Calculated properties

Task: estimate the MS0 result for an isolated sheet of trigonal YHBrI (space group P-3m1, No. 164) (2 layers).
Answer: valence band maximum below the vacuum level 6.50 eV